DFT results

At the HISS level, the H2O/2OH defect from one additional water molecule in reduced-density a-InGaZnO4 (5.53 g/cm³) (remark: a learned potential made the glass; not checked against measurements, and a related check on crystals missed) shows a standard deviation over sites beside voids of the energy as two hydroxyls less that as the whole molecule of 0.35 eV.